Calculated properties

OV⁰ in 3C-SiC at (+1.8, +1.8, 0)% strain by r²SCAN with broken-symmetry determinants => singlet energy relative to the triplet 0.17 eV